Simulation summary

- Nb6MoFe (I4/mmm): r2SCAN meta-GGA electric field gradient Vzz at Mo -8.61 ×10²¹ V/m², electric field gradient asymmetry η at the molybdenum nucleus 0.02, Mo quadrupolar coupling magnitude 4.58 MHz, position of the highest-frequency peak in the molybdenum NQR spectrum 1.37 MHz, electric field gradient Vzz at Fe -0.57 ×10²¹ V/m², electric field gradient asymmetry η at the iron nucleus 0.21
- AlBr2Cl (Amm2): r²SCAN+rVV10 electric field gradient Vzz at Al -0.31 ×10²¹ V/m², electric field gradient asymmetry η at the aluminum nucleus 0.35, Al quadrupolar coupling magnitude 1.10 MHz, position of the highest-frequency peak in the aluminum NQR spectrum 0.323 MHz, electric field gradient Vzz at Cl -13.0 ×10²¹ V/m², electric field gradient asymmetry η at the chlorine nucleus 0.08
- K5MnCl8 (Cmmm): r²SCAN+U+rVV10 electric field gradient Vzz at Mn -3.84 ×10²¹ V/m², electric field gradient asymmetry η at the manganese nucleus 0.02, Mn quadrupolar coupling magnitude 30.6 MHz, position of the highest-frequency peak in the manganese NQR spectrum 9.19 MHz
- PtS2Cl8 (P21/c): r²SCAN+rVV10 electric field gradient Vzz at S -25.5 ×10²¹ V/m², electric field gradient asymmetry η at the sulfur nucleus 0.42, S quadrupolar coupling magnitude 42.9 MHz, position of the highest-frequency peak in the sulfur NQR spectrum 22.0 MHz
- Mg2MnF6 (P42/mnm): r²SCAN+U electric field gradient Vzz at Mg 0.65 ×10²¹ V/m², electric field gradient asymmetry η at the magnesium nucleus 0.26, Mg quadrupolar coupling magnitude 3.13 MHz, position of the highest-frequency peak in the magnesium NQR spectrum 0.926 MHz, electric field gradient Vzz at Mn 2.69 ×10²¹ V/m², electric field gradient asymmetry η at the manganese nucleus 0.06
- LaRuSn3 (Pm-3n): r2SCAN meta-GGA electric field gradient Vzz at Ru 6.83 ×10²¹ V/m², electric field gradient asymmetry η at the ruthenium nucleus 0.00, Ru quadrupolar coupling magnitude 76.0 MHz, position of the highest-frequency peak in the ruthenium NQR spectrum 22.8 MHz, electric field gradient Vzz at Sn 18.4 ×10²¹ V/m², electric field gradient asymmetry η at the tin nucleus 0.91
- Ti2Mo4Sn3C3 (C2/c): r2SCAN meta-GGA electric field gradient Vzz at Ti -0.75 ×10²¹ V/m², electric field gradient asymmetry η at the titanium nucleus 0.94, Ti quadrupolar coupling magnitude 4.45 MHz, position of the highest-frequency peak in the titanium NQR spectrum 0.862 MHz
- BiCuHfS4 (Imma): r2SCAN meta-GGA electric field gradient Vzz at Bi 9.35 ×10²¹ V/m², electric field gradient asymmetry η at the bismuth nucleus 0.85, Bi quadrupolar coupling magnitude 95.4 MHz, position of the highest-frequency peak in the bismuth NQR spectrum 14.9 MHz, electric field gradient Vzz at Cu 1.19 ×10²¹ V/m², electric field gradient asymmetry η at the copper nucleus 0.35
- Sc8P3NSe3 (R-3m): r2SCAN meta-GGA electric field gradient Vzz at P -0.93 ×10²¹ V/m², electric field gradient asymmetry η at the phosphorus nucleus 0.52, electric field gradient Vzz at N 0.16 ×10²¹ V/m², electric field gradient asymmetry η at the nitrogen nucleus 0.00, N quadrupolar coupling magnitude 0.078 MHz, position of the highest-frequency peak in the nitrogen NQR spectrum 0.059 MHz
- Ba6Pt2AgAu (R3): r2SCAN meta-GGA electric field gradient Vzz at Ag -1.97 ×10²¹ V/m², electric field gradient asymmetry η at the silver nucleus 0.00
- TiPd6Pt (P4/mmm): r2SCAN meta-GGA electric field gradient Vzz at Ti -1.50 ×10²¹ V/m², electric field gradient asymmetry η at the titanium nucleus 0.00, Ti quadrupolar coupling magnitude 8.94 MHz, position of the highest-frequency peak in the titanium NQR spectrum 1.91 MHz
- Hf3NiCu2Zn3 (P-62m): r2SCAN meta-GGA electric field gradient Vzz at Hf 8.82 ×10²¹ V/m², electric field gradient asymmetry η at the hafnium nucleus 0.79, Hf quadrupolar coupling magnitude 719 MHz, position of the highest-frequency peak in the hafnium NQR spectrum 144 MHz, electric field gradient Vzz at Ni -0.28 ×10²¹ V/m², electric field gradient asymmetry η at the nickel nucleus 0.00
- Pb3TiO5 (P21): r2SCAN meta-GGA electric field gradient Vzz at Ti 2.52 ×10²¹ V/m², electric field gradient asymmetry η at the titanium nucleus 0.39, Ti quadrupolar coupling magnitude 15.1 MHz, position of the highest-frequency peak in the titanium NQR spectrum 3.18 MHz
- NiPO4 (Pna21): r²SCAN+U electric field gradient Vzz at Ni 2.74 ×10²¹ V/m², electric field gradient asymmetry η at the nickel nucleus 0.95, Ni quadrupolar coupling magnitude 10.7 MHz, position of the highest-frequency peak in the nickel NQR spectrum 6.13 MHz, electric field gradient Vzz at P -0.28 ×10²¹ V/m², electric field gradient asymmetry η at the phosphorus nucleus 0.81
- CuCr4RhSe8 (F-43m): r2SCAN meta-GGA electric field gradient Vzz at Cu 0.00 ×10²¹ V/m², electric field gradient Vzz at Cr -0.93 ×10²¹ V/m², electric field gradient asymmetry η at the chromium nucleus 0.00, Cr quadrupolar coupling magnitude 3.38 MHz, position of the highest-frequency peak in the chromium NQR spectrum 1.69 MHz, electric field gradient Vzz at Rh 0.00 ×10²¹ V/m²
- Fe4CoRh3 (P4/mmm): r2SCAN meta-GGA electric field gradient Vzz at Co -1.30 ×10²¹ V/m², electric field gradient asymmetry η at the cobalt nucleus 0.00, Co quadrupolar coupling magnitude 13.2 MHz, position of the highest-frequency peak in the cobalt NQR spectrum 2.84 MHz
- Sr3YAg4 (P4/mmm): r2SCAN meta-GGA electric field gradient Vzz at Y 4.34 ×10²¹ V/m², electric field gradient asymmetry η at the yttrium nucleus 0.00
- AcBiTiO6 (P-31c): r2SCAN meta-GGA electric field gradient Vzz at Bi 6.73 ×10²¹ V/m², electric field gradient asymmetry η at the bismuth nucleus 0.00, Bi quadrupolar coupling magnitude 68.7 MHz, position of the highest-frequency peak in the bismuth NQR spectrum 11.4 MHz, electric field gradient Vzz at Ac -10.8 ×10²¹ V/m², electric field gradient asymmetry η at the actinium nucleus 0.00
- Rb3La2NpSe6 (C2/m): r²SCAN+rVV10 electric field gradient Vzz at La 4.65 ×10²¹ V/m², electric field gradient asymmetry η at the lanthanum nucleus 0.01, La quadrupolar coupling magnitude 23.2 MHz, position of the highest-frequency peak in the lanthanum NQR spectrum 4.96 MHz
- Rb3PbSn2Cl9 (P-3m1): r²SCAN+rVV10 electric field gradient Vzz at Pb -5.45 ×10²¹ V/m², electric field gradient asymmetry η at the lead nucleus 0.00, electric field gradient Vzz at Sn 0.29 ×10²¹ V/m², electric field gradient asymmetry η at the tin nucleus 0.00
- BaCdOTe (P63mc): r²SCAN+rVV10 electric field gradient Vzz at Ba 15.9 ×10²¹ V/m², electric field gradient asymmetry η at the barium nucleus 0.00, Ba quadrupolar coupling magnitude 90.5 MHz, position of the highest-frequency peak in the barium NQR spectrum 45.3 MHz, electric field gradient Vzz at Cd -10.4 ×10²¹ V/m², electric field gradient asymmetry η at the cadmium nucleus 0.00
- Tl2Ni2TeO6 (C2/m): r²SCAN+U electric field gradient Vzz at Tl -7.99 ×10²¹ V/m², electric field gradient asymmetry η at the thallium nucleus 0.25, electric field gradient Vzz at Ni 0.51 ×10²¹ V/m², electric field gradient asymmetry η at the nickel nucleus 0.28, Ni quadrupolar coupling magnitude 2.02 MHz, position of the highest-frequency peak in the nickel NQR spectrum 1.02 MHz
- W2O3(PO4)2 (Pnnm): r2SCAN meta-GGA electric field gradient Vzz at W 15.8 ×10²¹ V/m², electric field gradient asymmetry η at the tungsten nucleus 0.93, electric field gradient Vzz at P -1.95 ×10²¹ V/m², electric field gradient asymmetry η at the phosphorus nucleus 0.46
- YPdAuZn (R3m): r2SCAN meta-GGA electric field gradient Vzz at Y -4.54 ×10²¹ V/m², electric field gradient asymmetry η at the yttrium nucleus 0.00, electric field gradient Vzz at Pd 8.46 ×10²¹ V/m², electric field gradient asymmetry η at the palladium nucleus 0.00, Pd quadrupolar coupling magnitude 135 MHz, position of the highest-frequency peak in the palladium NQR spectrum 40.5 MHz